Simulation summary

Compound & Functional & Remark & Electronic reaction energy [eV] & Reaction free energy with each gas at 1 bar (200 °C) [eV] & Reaction free energy with each gas at 1 bar (300 °C) [eV] & Reaction free energy with each gas at 1 bar (400 °C) [eV] \\
\hline
reaction WH2Cp2(g) + 5 N2H4(g) → W(s) + 10 HCN(g) + 11 H2(g) & r2SCAN+rVV10//rev-vdW-DF2 & this method missed its lab check, putting depositions too far uphill & 12.00 & -1.06 & -3.18 & -5.34 \\
the reaction Pt(CH3)3Cp(g) + 2 HCHO(g) → Pt(s) + 4 C2H2(g) + 2 CO(g) + 5 H2(g) & rev-vdW-DF2 & this method missed its lab check, putting depositions too far uphill & 9.50 & 3.08 & 2.00 & 0.91 \\